DFT results

At the PBEsol level, Mg-doped m-ZrO2 (P21/c), 3.12 cat% Mg, with 1.56% compensating O vacancies (in-plane cell vectors of the polar phase's (001) plane scaled by -3% biaxial strain, own orientation of lowest energy, one special quasi-random Zr31MgO63 cell) (remark: not checked against measurements) shows an average clamped static dielectric constant of 18.8, a zero-frequency out-of-plane permittivity, strain-clamped, with the long axis along the film normal and an in-plane twofold axis of 16.3, a direction-averaged optical permittivity of 5.26, a lowest principal static dielectric constant at constant strain of 16.1, an intermediate principal static dielectric constant (strain-clamped) of 19.8 and a maximum principal value of the clamped static dielectric tensor (constant strain) of 20.6.
At the r²SCAN+rVV10 level, Al-doped m-HfO2 (P21/c), 6.25 cat% Al, with 1.56% compensating O vacancies (in-plane cell vectors of the polar phase's (111) plane scaled by 0% biaxial strain, own orientation of lowest energy, one special quasi-random Hf30Al2O63 cell) (remark: not checked against measurements; the monoclinic phase is strongly distorted) shows an average clamped static dielectric constant of 25.7, a static out-of-plane κ at fixed strain, long axis ≈55° and twofold axis ≈55° from the film normal, normal within its acute angle of 21.1, a direction-averaged optical permittivity of 4.46, a lowest principal static dielectric constant at constant strain of 15.4, an intermediate principal static dielectric constant (strain-clamped) of 23.5 and a maximum principal value of the clamped static dielectric tensor (constant strain) of 38.3.
At the LDA level, Ba-substituted perovskite SrTiO3 (4 Ba on Sr sites per 8 formula units) (one quasi-random cell, (001) film clamped to the lattice of SrVO3, space group P42mc, pseudocubic axes a ≤ b, single domain at 0 K and fixed strain) (remark: the same calculation in r2SCAN+rVV10 missed its lab check; for one orientation of the dopants; the cell is polar, so this may be a frozen ferroelectric's response; omits the quantum motion that keeps real SrTiO3 non-polar) shows a ⟨εs⟩ of 43.0, a total (electronic + ionic) out-of-plane dielectric constant of 25.1, a static dielectric constant ε0 in the a direction of 51.9, a static dielectric constant along b of 51.9 and a zero-frequency relative permittivity for E ∥ c of 25.1.
According to LDA, rutile-structured TiO2 with 2 aluminum substituted for titanium and 1 missing oxygen atom per 8 formula units ((110) film, biaxial strain η = -2%, minimum-energy configuration among those sampled, Cm space group, ideal rutile coordinates with a ≤ b, single domain, strain-clamped, at 0 K) (remark: the same calculation in r2SCAN+rVV10 missed its lab check; undoped rutile TiO2 comes out much too soft) has a ⟨εs⟩ of 27.1, a total (electronic + ionic) out-of-plane dielectric constant of 25.0, a static dielectric constant ε0 in the a direction of 22.7, a static dielectric constant along b of 22.7 and a zero-frequency relative permittivity for E ∥ c of 35.9.